Crystal & Symmetry & Theory & Result \\
\hline
K$_{3}$InW$_{2}$O$_{9}$ & #164 & r²SCAN & minimum tungsten–oxygen bond distance d$_{min}$ 1.85 Å; minimum indium–oxygen bond distance d$_{min}$ 2.14 Å; minimum potassium–oxygen bond distance d$_{min}$ 2.80 Å \\
Tl$_{2}$Ca(CO$_{3}$)$_{2}$ & #166 & r2SCAN+rVV10 & n(Tl 6s) per atom summed over filled states 1.8; thallium 6s band centre (filled states only, valence band top at zero) -2.79 eV; n(Tl 6p) per atom summed over filled states 0.6; thallium 6p band centre (filled states only, valence band top at zero) -3.38 eV; n(C 2p) per atom summed over filled states 1.4; carbon 2p band centre (filled states only, valence band top at zero) -6.00 eV \\
Rb3Li2GaMo4O16 & I-42d & r2SCAN + SOC & VB spin splitting 0.00 meV; spin-splitting energy ΔE (CB) 0.00 meV \\
Rb2NaHgF6 & I4/mmm & r²SCAN & formation energy -2.35 eV/atom \\